Computed values

1. P42/nmc HfO2(001) on P4/nmm BiOI(001): r²SCAN+rVV10 with HSE06 band edges valence band offset of the film with respect to the substrate -2.03 eV
2. Mg0.6875Cd0.3125Te/Ga0.125In0.875Sb heterojunction, coherently strained to (110)-oriented Mg0.6875Cd0.3125Te: HSE06 + spin-orbit coupling (remark: a layer has next to no gap) valence band offset of the first layer with respect to the second layer -1.260 eV, calculated E_g(first layer) 2.357 eV, calculated E_g(second layer) 0.047 eV
3. AgMg(110) on ScB2(10−11) (aluminium diboride structure): r²SCAN+rVV10 W_sep 1.89 J/m^2, W_adh (upper limit 2 × metal surface energy) 1.89 J/m^2, contact angle θ 43 °, interface spacing 2.23 Å
4. hexagonal Ti5Si3 (10-10) on orthorhombic Ru2Si (010): r²SCAN+rVV10 W_sep 5.01 J/m^2, shortest nearest-neighbour distance across the interface 2.33 Å, Φ(film) − Φ(substrate) -1.18 eV